According to WC, TiZr2N (Immm) has a theoretical VBM–CBM gap of 0.0 eV.
According to DFT-HSE06, MnFe3PtNi3 (Cm) (+2.4% shear strain between [010] and [001]) (remark: not the ground state) has a theoretical VBM–CBM gap of 0.0 eV.
According to GAM, Ba2Ag4Sn3Bi (P-4m2) has a theoretical VBM–CBM gap of 0.0 eV.
At the DFT-r2SCAN level, Ni2AgCu5 (C2/m) (+3% uniaxial strain along [001]) shows a theoretical VBM–CBM gap of 0.0 eV.